When Cr2Ir in Cmcm (+1.12% shear strain between [100] and [010]) is calculated with PBEsol, the density of states within about 0.2 eV of the Fermi energy is 1.188 states/eV per atom, the strain energy is 0.733 meV atom⁻¹ and the shear stress is 1.717 GPa.
When tetragonal CuRhScSi2 in I-4m2, #119 is calculated with r2SCAN, the out-of-plane (c-axis) ρλ product is 7.162 10⁻¹⁶ Ω m².